First-principles data

Calculations on Pb2MgSi2O7 in P-42_1m with TM yield an energy of formation of -2.37 eV/atom.

With MACE-MPA-0 (machine-learned potential), we obtain for InYTe2 in Cccm an energy of formation of -0.82 eV/atom.